We ran ωB97M-V/SMD//B3LYP-D4 with 12 explicit outer waters and a learned potential's vibrations on the aqueous conversion of [TeO(C2HO4)2(OH)3]⁻ (octahedral, singlet, ligand bound by 2 carboxyl O, protonated at carboxyl O ×2) to [TeO(C2O4)2(OH)]⁻ (octahedral, singlet, ligand bound by 4 carboxyl O) (balanced by liquid water; ligand, in any protonation state: oxalate) (remark: not checked against measurements; unsure by about 10 kJ/mol) and found that its standard Gibbs energy change (ΔG°, 25 °C) is 7.0 kJ/mol. When the band of the O-H stretch of weakly hydrogen-bonded OH bonded to Si (the lower in wavenumber of 2 such; one mode per cell) at the reacting site before the step O-HfI3* + NH3 → O-HfI2(NH2)* + HI (earlier: HfI4 binds at O-H and loses I as HI) on (101)-oriented alpha-cristobalite SiO2 with 4.9 Q3 Si-OH surface sites per nm² (A_cell = 1.6 nm²) is calculated with r2SCAN+rVV10 (remark: such values missed their lab check in r2SCAN+rVV10; rough for a hydrogen-bonded group), the 0→1 transition wavenumber (Morse oscillator estimate) is 3393 cm⁻¹. When the reaction Rh(acac)(cod)* → Rh(cod)* + acac* on Rh(211) precovered with 11.2 B per nm² (1.78 nm² cell, acac: acetylacetonate, cod: 1,5-cyclooctadiene) is calculated with harmonic transition-state theory on RPBE//rev-vdW-DF2 (remark: the surface itself rearranges; may be too fast, as any rise to the separated fragments isn't counted; the reactant is unbound in this method, so this means little), the log10 of the forward rate constant in s⁻¹ at 200 °C is 10.6, the log10 of the forward rate constant in s⁻¹ at 300 °C is 11.1 and the log10 of the forward rate constant in s⁻¹ at 400 °C is 11.4. We ran PBEsol on r2SCAN geometries on an excess Sn atom in non-crystalline La2O3 (charge +2, Fermi level at the gap centre, ⟨lowest-energy site⟩ averaged over the simulation cells) (remark: not checked against measurements; a learned potential made the glass; the glass settled further in some cells; this method may prefer other sites) and found that its E_sol (ref. bulk Sn) is -0.56 eV and its solution energy referenced to the isolated Sn atom is -4.13 eV. We ran r2SCAN+rVV10 on Hf0.5Zr0.5O2:(Sc,V) in the polar Pca2₁ phase, on 9.38% and 9.38% of cation sites respectively (cell and ions relaxed to zero stress, single Hf13Zr13Sc3V3O64 SQS cell) and found that its orientationally averaged static dielectric constant, clamped cell is 32.0, its static dielectric constant for E ∥ a (long axis), clamped cell is 28.4, its strain-clamped static dielectric constant ε_bb is 33.5 and its static dielectric tensor component ε_33 at fixed strain, with 3 along the polar axis c is 34.2. When CH3CHCH3 on the Al-terminated (10-11) surface of Ni2Al3 is calculated with rev-vdW-DF2, the shortest interfacial C–Al bond, adsorbate C to surface Al is 2.04 Å and the d(C–C) in the adsorbate is 1.53 Å. When Ba on Al's site in InAl3P4 (P-43m) (an ordered alloy, with the pure elements as reservoirs) is calculated with rev-vdW-DF2 with HSE06 band edges (remark: not converged with the cell's size; not checked against measurements), the midgap formation energy is 2.08 eV and the lowest-formation-energy charge state at midgap is -1 e. When an O atom (bonded to 2 Ga and 2 Zn; to 2 Ga and 1 Zn without the defect; 3.19 Å from the defect) at interstitial H (charge +1; as a hydroxyl; nearest metals Ga at 2.4 Å, Ga at 2.5 Å, Zn at 2.6 Å, Zn at 2.7 Å and Ga at 2.9 Å) in amorphous In-Ga-Zn oxide (In:Ga:Zn = 1:3:6) is calculated with HSE06 on r2SCAN geometries (remark: such values missed their lab check; a learned potential made the glass), the ¹⁷O QCC (C_Q) is -3.36 MHz. We ran G0W0@ωB97X-D3(BJ)//ωB97X-D3(BJ) on gaseous nOctSH (name: 1-octanethiol) (remark: not checked against measurements) and found that its E_B of occupied level 19 (numbered from the HOMO, degenerate levels grouped) is 20.8 eV, its E_B of occupied level 20 (numbered from the HOMO, degenerate levels grouped) is 22.0 eV, its E_B of occupied level 21 (numbered from the HOMO, degenerate levels grouped) is 23.2 eV, its E_B of occupied level 22 (numbered from the HOMO, degenerate levels grouped) is 24.4 eV and its E_B of occupied level 23 (numbered from the HOMO, degenerate levels grouped) is 25.5 eV. When a single V atom adsorbed on Cu(110) is calculated with r2SCAN+rVV10 (remark: this method missed its lab check on barriers; the adatom is metastable, as it's lower once it enters or rearranges the surface), the lowest hopping diffusion barrier is 0.160 eV, the second-lowest directional hopping barrier for surface diffusion is 1.335 eV and the E_a for exchange with a surface atom is 0.240 eV. We ran DFT-PBEsol on the band of the antisymmetric Mo-C stretch of C bonded to Co, three Mo and O (mixed with the Co-C stretch of C bonded to Co, three Mo and O; the lower in wavenumber of 2 such; one mode per cell) at the reacting site after the step CoCp(CO)2 → Co(C5H5)(CO)* + CO* on bare Mo(110) (1.1 nm² cell) (remark: such values missed their lab check in r2SCAN+rVV10; the product may have lower forms) and found that its harm. freq. is 309 cm⁻¹. When the reaction Hf(NH2)CpCl2* → HfCp(NH)Cl2* + H* on Hf/N-terminated HfN(100) is calculated with harmonic transition-state theory on r2SCAN+rVV10//rev-vdW-DF2 (remark: the same calculation in rev-vdW-DF2 missed its lab check on barriers; the barrier may be too low, as DFT didn't follow the whole path), the log10 of the forward rate constant in s⁻¹ at 200 °C is 0.9, the log10 of the forward rate constant in s⁻¹ at 300 °C is 3.1, the log10 of the forward rate constant in s⁻¹ at 400 °C is 4.7 and the log10 of the reverse reaction rate per site in s⁻¹ at unit coverages and 300 °C is -1.2.